Calculated properties

Within DFT (LDA), SnGe2SeTe2 in P3m1, no. 156 is found to have a lattice parameter along the a axis of 4.129 Å and a lattice constant c of 10.43 Å.
Hf3Sc in P63/mmc, no. 194 was studied in DFT-PBE, where its lattice parameter along the a axis equals 6.447 Å, its lattice constant c equals 5.052 Å, its density equals 10.60 g/cm3, its average nearest-neighbor distance equals 3.137 Å and its smallest interatomic separation equals 3.137 Å.